Calculated properties

Calculations on an F atom (in F5W; bonded to W; one of 5 alike) of reacted WF6 (split into CH3F5W (with CH3 from the slab, with no bond to the surface) and F (on Si)) on CH3-terminated α-cristobalite SiO2(101) (4.9 Si-CH3/nm²) (surface concentration Γ = 0.61 nm⁻²) with HSE06 ΔSCF on r2SCAN+rVV10 geometries (remark: not checked against measurements; other products may be lower) yield a F 1s BE shift (reference: F attached to W in WF6 vapor) of -2.15 eV. Calculations on an F atom (in C4HF6; bonded to C; F-C 1.31 Å; one of 2 alike) of reacted hexafluorobutadiene (turned into C4HF6 (with H from the slab, on Ru)) on Ru(0001) with 1 ML of H in fcc sites (surface concentration Γ = 0.99 nm⁻²) with RPBE ΔSCF on r2SCAN+rVV10 geometries (remark: not checked against measurements; other products may be lower) yield a core-level shift (CLS) of F 1s, after addition of the surface's pre-adsorption work function, with respect to F bonded to C and 1.31 Å from its heavy neighbour in the free C4F6 molecule of -2.16 eV. Calculations on an F atom (bonded to Sn; one of 2 alike) of intact adsorbed SnF4 on hydroxylated alpha-phase Al2O3 (0001) with 15.3 × 10¹⁴ bridging OH groups per cm² (surface concentration Γ = 0.73 nm⁻²) with r2SCAN ΔSCF on r2SCAN+rVV10 geometries (remark: not checked against measurements; at best metastable, as a reacted form is lower; a bond of the surface opens) yield a F 1s BE shift (reference: F attached to Sn in SnF4 vapor) of -4.73 eV, a F 1s XPS shift due to initial-state effects, relative to Sn-bound F in SnF4 vapor of -3.83 eV and a core-hole screening part of the F 1s CLS relative to F bonded to Sn in an isolated SnF4 molecule of -0.90 eV. With HSE06 ΔSCF on r2SCAN+rVV10 geometries, we obtain for an F atom (in C5HF6O2; bonded to C; one of 6 alike) of reacted hexafluoroacetylacetone (enol) (split into C5HF6O2 (on Hf) and H (on O)) on surface-hydroxylated m-HfO2(-111) (2.3 OH_t and 2.3 OH_br per nm²) (surface concentration Γ = 0.76 nm⁻²) (remark: not checked against measurements; other products may be lower) a shift in fluorine 1s binding energy from that of fluorine bonded to carbon in Hhfac vapor at 1.35 Å from the neighboring heavy atom of -0.90 eV. Calculations on an F atom (bonded to Si of the surface; 2.0 Å below the adsorbate-free surface's top heavy atom) of reacted XeF2 (split into Xe (with no bond to the surface) and 2 × F (on Si)) on Cl/Si(100)-(2×1) (1 ML, one Cl per dimer atom) (surface concentration Γ = 0.85 nm⁻²) with PBEsol ΔSCF on r2SCAN+rVV10 geometries (remark: not checked against measurements; other products may be lower) yield a F 1s BE shift (reference: F attached to Xe in XeF2 vapor) of -0.48 eV.